Computed values

PBEsol predicts that rocksalt MgO with 1 Mg replaced by Be in a supercell of 16 formula units ((001) film clamped to the lattice of VN, space group Cm) (remark: not checked against measurements) has a ΔE<sub>strain</sub> relative to the unstrained structure of 32.1 meV per formula unit, an avg. in-plane stress (tensile +, compressive −) of -10.1 GPa and a biaxial strain ε (ε > 0 for tension) of -2.92 %.
LDA gives wurtzite-structure GaN with an overall cation-site Sc fraction of 33.3% and the dopants filling adjacent cation layers along c in turn (stress-free, Ga32Sc16N48 cell, single domain) (remark: not checked against measurements) an elastic stiffness coefficient c11 (Voigt notation) of 296 GPa, an elastic stiffness coefficient c12 (Voigt notation) of 128 GPa, an elastic stiffness coefficient c13 (Voigt notation) of 120 GPa, an elastic stiffness coefficient c33 (Voigt notation) of 291 GPa and an elastic stiffness coefficient c44 (Voigt notation) of 56 GPa.
r2SCAN+rVV10 predicts that the band of the rock of NH2 bonded to Si (one mode per cell) at the reacting site after the step NH3(g) → NH2* + H* (at the two atoms of one dimer (bare Si and bare Si)) on clean 2×1-reconstructed Si(001) surface (2.4 nm² cell) (remark: the product may have lower forms) has a wave number (harmonic) of 812 1/cm and a harmonic freq. (deuterated, H → D) of 630 1/cm.
a mean-field microkinetic model on optB88-vdW//rev-vdW-DF2 (worse than guessing on published processes) predicts that TaCl<sub>5</sub>/AlI<sub>3</sub>/H<sub>2</sub> thermal ALD of Al<sub>3</sub>Ta (dosed in that order) on Al-terminated Al<sub>3</sub>Ta(110) (doses: 10 Pa for 2 s then 100 Pa for 10 s then 100 Pa for 10 s, with 5 s purges) (remark: this model missed its lab check; saturation is unsure, as dense layers rebuild the surface; no growth of Al3Ta; that may be false, as this functional puts deposition too far uphill; not yet steady) has a net areal density of Al atoms added per cycle at 100 °C of -0.011 atoms/nm² and a net areal density of Ta atoms added per cycle at 100 °C of 0.011 atoms/nm².
LAK on r2SCAN geometries predicts that an O atom (bonded to 1 Ga and 3 Zn; 3.79 Å from the defect) at interstitial H (charge -1; as a hydroxyl; nearest metals Zn at 2.4 Å, Zn at 2.4 Å, In at 2.6 Å, Zn at 2.7 Å and Zn at 2.7 Å) in amorphous In-Ga-Zn oxide (In:Ga:Zn = 1:3:6) (remark: such values missed their lab check; a learned potential made the glass; metals trap two of the electrons, and in HSE06 such forms are almost never as stable as charge +1; the sign means little, as η is near 1) has a C_Q (e²qQ/h) of ¹⁷O of 1.91 MHz.
r2SCAN+rVV10 predicts that HfO<sub>2</sub>:Ba (Pca2₁, 3.12% cation-site substitution, 1.56% of O sites vacant for charge balance) ((111) film at -2% biaxial strain, one quasi-random Hf31BaO63 cell, single domain, axis 1 the long one and 3 along the polarization as counted from fluorite) has a frozen-ion piezoelectric stress coefficient e33 of 0.57 C m⁻², an ionic contribution to the piezoelectric coefficient e33 of -2.50 C m⁻² and a C33 (clamped-ion) of 460 GPa.
DD-PBE0 on r2SCAN+rVV10 geometries predicts that the anatase phase of TiO<sub>2</sub> ((112) film at 0% biaxial strain, space group I41/amd) (remark: not checked against measurements) has a calculated energy band gap of 3.50 eV.
r2SCAN gives the recoil ejection of H from the surface of β-Si<sub>3</sub>N<sub>4</sub>(0001) surface with 6.0 NH<sub>2</sub>/nm² and 6.0 NH/nm² (kick along the outward normal to the H atom, which has 1 H-N bond to the surface and is outermost, 1.50 nm² cell at 0 K) (remark: not checked against measurements) an energy required to fully detach neutral H without re-optimisation of any atomic positions of 4.90 eV.